| Formula | Space group | System | Theory | Electron affinity [eV] |
|---|---|---|---|---|
| TaNSe | P21/c | (010) surface, 8.6 Å film | PBEsol | 5.87 |